Calculated properties

Compound	Symmetry	Case	Functional	Remark	Result
LaLuO2Te	#107	-	DFT-PBEsol	-	B_0 81 GPa
NbRhCo2	#123	neutral Nb on the Rh site, vs. pure elements, 32 atoms/cell	DFT-r2SCAN	-	E_f 1.54 eV
MnCuGa	#194	-	WC	-	density of states within about 0.4 eV of the Fermi energy 0.576 states/eV per atom; spin polarization near the Fermi level -32.35 %; max. atomic spin moment m_s 2.818 Bohr magnetons
TiCo(001) surface	#63	slab thickness = 4.0 Å	DFT (LDA)	-	WF 4.12 eV
Nb4NiPt	#99	-	DFT-PBEsol	-	B_0 206 GPa
A15 Cr3Rh	Pm-3n	-	DFT-r2SCAN	-	density of states within about 0.4 eV of the Fermi energy 1.391 states/eV per atom
Y2SnTe4	#2	Bi-on-Sn substitution, site fraction 1/5	DFT-r2SCAN	-	lattice parameter a 4.391 Å; unit-cell parameter b 7.631 Å; cell length c 8.569 Å; mean dopant–neighbour distance over the 6 closest atoms 3.195 Å; relative change in volume per atom -0.519 %
Au7AgIn6Sn2	#25	-	DFT-r2SCAN	-	lattice parameter a 3.756 Å; unit-cell parameter b 8.563 Å; cell length c 10.60 Å
ordered NbS0.5Se0.5Te	#156	neutral Se vacancy, supercell of 24 atoms	r2SCAN+D3(BJ)	doubtful: the cells may differ in a second way, such as a distortion that only some of them made, so their differences needn't come from the stated change	density of states within about 0.4 eV of the Fermi energy 0.499 states/eV per atom
TiRh4Al5	#123	-	DFT-PBEsol	-	density of states within about 0.2 eV of the Fermi energy 0.338 states/eV per atom; arithmetic mean of the Voigt and Reuss shear moduli 98.06 GPa; E_Hill 249.1 GPa; elastic stiffness constant C11 316.7 GPa; elastic stiffness constant C12 111.0 GPa; elastic stiffness constant C13 136.3 GPa
InGaCrAlO6	R3	-	OFR2	-	total magnetic moment per atom 0.30 Bohr magnetons per atom
MnP-type WP	Pnma	-	DFT-PBEsol	-	density of states within about 0.4 eV of the Fermi energy 0.458 states/eV per atom
ordered Cs2MgPbAs0.5P1.5	#42	-	DFT-HSE06	doubtful: it includes the strain energy of another functional's geometry	E_form -0.35 eV/atom
MnN2Cl2	C2/m	-	MS0	not the ground state	max. atomic spin moment m_s 4.559 Bohr magnetons
ordered WS0.25Se1.5Te0.25	#156	Br-on-Te substitution, site fraction 1/4	PET-MAD-S 1.6+D3(BJ) (machine-learned potential)	-	substitutional energy -0.14 eV
Ga2GeO5	#58	W-on-Ge substitution, site fraction 1/4	DFT-r2SCAN	-	lattice parameter a 8.134 Å; unit-cell parameter b 8.431 Å; cell length c 5.886 Å; mean dopant–neighbour distance over the 4 closest atoms 1.915 Å; relative change in volume per atom 2.660 %